Simulation summary

Compound & System & Theory & Remark & Migration energy of the substitutional cobalt–rhodium vacancy complex along [1̄01] [eV] & Migration energy of the substitutional cobalt–rhodium vacancy complex along [12̄1] [eV] \\
\hline
Co diffusion along the Rh(111)/Ti-terminated TiN(111) coincidence interface & 16:13 heterointerface supercell, azimuthal angle 13.9°, misfit strain of -0.4% and -0.4% accommodated in TiN & DFT (PBEsol) & the same calculation in r2SCAN missed its lab check; an idealized interface & 1.98 & 1.98 \\